First-principles data

At the r2SCAN meta-GGA level, SrRu2SiBi2 (P1) shows a mass per unit volume of 8.50 g/cm³, an energy above the lowest-energy combination of other phases of 82 meV per atom, an E_coh per atom of 4.43 eV per atom and a DOS at the Fermi level of 0.32 per eV per atom.

At the rev-vdW-DF2 level, BiSbCl8 (P21/c) shows a mass per unit volume of 3.44 g/cm³ and an energy above the lowest-energy combination of other phases of 23 meV per atom.

At the r2SCAN meta-GGA level, CuAl3O5 (Pmn21) shows a mass per unit volume of 4.21 g/cm³, an energy above the lowest-energy combination of other phases of 65 meV per atom and an E_coh per atom of 6.00 eV per atom.

At the r2SCAN meta-GGA level, CaHfO (P3m1) (no spin) shows a mass per unit volume of 7.72 g/cm³, an E_coh per atom of 5.84 eV per atom and a DOS at the Fermi level of 0.25 per eV per atom.